First-principles data

CH₃N(C)CH(ads) → CH₃NC(ads) + CH(ads) on Ru(0001)
functional: RPBE//rev-vdW-DF2
remark: not checked against measurements
ΔE_rxn (species adsorbed separately): -0.81 eV